compound	symmetry	functional	cell volume per atom [Å³ per atom]
Ag$_{4}$Pd$_{4}$Au$_{2}$Po$_{4}$Te$_{7}$	R$\bar{3}$m	r²SCAN+rVV10	24.3
Cs$_{2}$AuPO$_{4}$	C2/m	r2SCAN meta-GGA	22.6